Simulation summary

With hybrid DFT (HSE06), we obtain for interstitial W (Wᵢ) in baddeleyite-type hafnium oxide (total magnetization (μB): 1 for q = +3, 0 for q = +2) a (3+/2+) triple donor level above the valence band of 3.17 eV and a (3+/2+) triple donor level below the conduction band of 2.55 eV. Calculations on a surface Co atom (bonded to 7 Si, and to Ru of the adsorbate; 0.7 Å below the adsorbate-free surface's top heavy atom) beside intact adsorbed RuO4 on adsorbate-free (111) surface of CoSi₂ with Si/Co/Si as its top three atomic layers (surface coverage 0.91 nm⁻²) with r2SCAN ΔSCF on r2SCAN+rVV10 geometries (remark: its lab check passed, but had no case like this; partly dissociated, with a bond stretched by over 18%; may be in another magnetic state; its calibration, in a metal, may not carry over; at best metastable, as a reacted form is lower; a bond of the surface opens) yield a Co 2p3/2 binding energy (referenced to the Fermi level, calibrated to one measured line) of 777.98 eV. With optB88-vdW//rev-vdW-DF2, we obtain for the reaction Rh(MeCp)(chd)* → Rh(MeCp)* + chd* on Rh(111) precovered with 7.6 CO per nm² (1.57 nm² cell, chd: 1,3-cyclohexadiene) (remark: the same calculation in rev-vdW-DF2 missed its lab check on clean surfaces' barriers; the barrier may be too high, as the path starts above the reactants' lowest state; the clean surface's value is doubtful) a ΔEa,app (covered − clean), with gas-phase reference states of -0.55 eV. With DFT (r2SCAN), we obtain for N on O's site near the interface of SiO2 on Si3N4 (5.2 Å into the amorphous SiO2 from interface 2, at a site bonded to 2 Si) (remark: one site in one model; one charge is only metastable; the same calculation in HSE06 missed its lab check) a (+1/0) charge transition level above the a-Si₃N₄ VBM of -1.85 eV. Calculations on the Ta-decorated Σ7(321)/[1̄11] STGB in fcc-Ir (sitting substitutionally on Ir positions, solute excess counted as 3.62 solute atoms per nm²) with PBEsol + Landauer transport (remark: the same calculation in r2SCAN missed its lab check on pure metals' clean boundaries; may not be converged) yield a segregation-induced change in GB specific resistance of 0.103 fΩ m², a RA of 0.827 fΩ m², a mean electron reflection probability of 62.5 % and a specific Landauer conductance (per unit area) of 0.7559 ×10¹⁵ S/m². Calculations on an N atom (in C12H30MoN4; bonded to 2 C and Mo) of reacted Mo(NtBu)2(NMe2)2 (split into C10H24MoN3 (on W) and C2H6N (on W)) on bare W(110) (coverage 0.67 per nm²) with r2SCAN ΔSCF on r2SCAN+rVV10 geometries (remark: its lab check passed, but had no case like this; other products may be lower) yield a N 1s binding energy (referenced to the Fermi level, calibrated to one measured line) of 397.75 eV. Calculations on the addition reaction WO₂Cl₂ + HCOOH → WO(HCOO)(OH)Cl₂ in the gas phase with ωB97X-D3(BJ) yield an entropy of the singlet transition state for step 1 of 2 relative to the separated reactants at 298 K and 1 bar of -182.5 J/(mol K) and a ΔZPVE (TS minus isolated reactants, singlet PES, step 1 of 2) of 2.0 kJ mol⁻¹. Calculations on gaseous PhNMe2 (name: N,N-dimethylaniline) with G0W0@ωB97X-D3(BJ)//ωB97X-D3(BJ) yield a binding energy of the occupied level numbered 13 from the HOMO, degenerate sets counted once of 15.9 eV, a binding energy of the occupied level numbered 14 from the HOMO, degenerate sets counted once of 15.9 eV, a binding energy of the occupied level numbered 15 from the HOMO, degenerate sets counted once of 17.5 eV, a binding energy of the occupied level numbered 16 from the HOMO, degenerate sets counted once of 18.8 eV and a binding energy of the occupied level numbered 17 from the HOMO, degenerate sets counted once of 19.4 eV. Calculations on the band of the umbrella of CH3 bonded to Si (3 modes per cell) at the reacting site before the step O-SiMe3* + GaMe3 → O-GaMe2* + SiMe4 (earlier: SiMe3(NMe2) binds at O-H and loses NMe2 as HNMe2) on α-cristobalite SiO2(101) with 4.9 single silanols per nm² (1.6 nm² cell) with DFT (PBEsol) (remark: not checked against measurements) yield an IR intensity per cell from the dynamic dipole normal to the surface of 19 km/mol. With RPBE//rev-vdW-DF2, we obtain for the reaction Ru(cymene)(tmm)* → Ru(cyclo[C(C(CH3)2)CHCHC(CH3)CHCH])(tmm)* + H* on Ru(0001) precovered with 7.5 CO per nm² (1.59 nm² cell, cymene: p-cymene, tmm: trimethylenemethane) (remark: the barrier may be far too high, as the path may not begin at the reactant's lowest pose; the reactant is unbound in this method, so this means little) an activation energy from the adsorbed reactant of 2.52 eV. Calculations on polar orthorhombic (Pca21) HfO2 with Lu on 6.25% of the cation sites and compensating vacancies on 1.56% of the O sites ((111) film at -2% biaxial strain, one quasi-random Hf30Lu2O63 cell, uniform polarization reversal with oxygen crossing the cation planes, through Pbcm) with DFT (LDA) (remark: the same calculation in r2SCAN+rVV10 missed its lab check; real films switch at far lower fields) yield an intrinsic coercive field from the maximum slope of the switching path, forward of 19.1 MV/cm and a theoretical intrinsic coercivity from the steepest slope of the polarization-reversal path, backward of 20.4 MV/cm. Calculations on wurtzite GaN with Yb replacing Ga at the 180° domain wall on (213̄0) (kinked IDB*, kink spacing 2½ cells, migrating by kink motion, charge state 0, one defect per 87 Å² of wall) with LDA on r2SCAN+rVV10 geometries (remark: not checked against measurements) yield an activation energy of the single wall step that crosses the defect, taken in the easier direction of 0.870 eV, an Eb (wall step through the defect, harder direction) of 0.881 eV, a maximum cumulative energy rise as the domain wall passes the defect, easier direction of 1.276 eV, an overall energy barrier for the domain wall to pass the defect, harder direction of 1.347 eV and an energy barrier for moving the defect-free domain wall over the same wall area of 1.146 eV. Calculations on Li-Si codoped zincblende GaN with 4.17% and 8.33% of the cations replaced, respectively (zero external stress, random alloy modelled by one Ga₄₂Si₄Li₂N₄₈ SQS) with DFT (LDA) (remark: not checked against measurements) yield a unit-cell dimension a of 4.431 Å. With PBEsol (partly with r2SCAN force constants) + T-matrix, we obtain for Be on Al's site in α-Al2O3 in R-3c (charge +3, Be relaxed off the site) (remark: not checked against measurements; the defect's scattering is probably a little low; a charged defect's resonance can depend on the cell's size) a lowest-lying phonon scattering resonance frequency, phase-shift derived, sharp or broad of 4.4 THz. With ωB97M-V//r2SCAN+rVV10, we obtain for the reaction In(CH3CN)2* + 3 F* → In vacancy + InF3(CH3CN)2(g) at a top In atom (originally bonded to 6 F) on (011̄2)-oriented InF₃ surface (1.17 nm² surface cell) (remark: not checked against measurements; a state may be metastable) an energy cost of releasing the etch product from the surface into the gas phase of 3.93 eV. Calculations on a C atom (bonded to 3 H and C; 2.9 Å above the adsorbate-free surface's top heavy atom; one of 2 alike) of intact adsorbed AlEt3 on bare GaAs(110) (coverage 0.74 per nm²) with PBEsol ΔSCF on r2SCAN+rVV10 geometries (remark: not checked against measurements; partly dissociated, with a bond stretched by over 18%) yield a carbon 1s core-electron binding energy shift (ΔCEBE) relative to the C site bonded to 3 H and one C in gaseous Al(C2H5)3 of -0.86 eV.